{"formula": "Ge(100)-(2×1), with one OH and one H on each dimer, and every OH on the same side of the row", "case": "etch step (*Ge)2(*GeH)Ge(OH) + HF(g) + HF(g) → (*Ge)(*GeH)GeF(OH) + *GeH + HF(g) (HF breaking the Ge-Ge back bond, with a second HF as the proton's relay), at the Ge that starts bonded to O at 1.80, Ge at 2.44, Ge at 2.45 and Ge at 2.52 Å, whose 2.44 Å bond breaks, 1.28 nm² cell", "xc": "r2SCAN+rVV10", "final-state length of the newly formed Ge–F bond [angstrom]": 1.78, "final-state length of the newly formed Ge–H bond [angstrom]": 1.53}
{"formula": "dimer-reconstructed Si(100)-(2×1) surface with each dimer atom capped by one F", "case": "etch step F(g) → F (on the site's own Ge), with the surface's Si-Si and Ge-F parted, and Si-F formed (the first reaction of F• near the Ge-Si back bond of (*Si)GeF3; once the site has reacted with 2 F2; Ge in place of the reacting Si atom), 1.18 nm² supercell", "xc": "r2SCAN+rVV10", "product-state length of the new Ge-F bond [angstrom]": 1.70}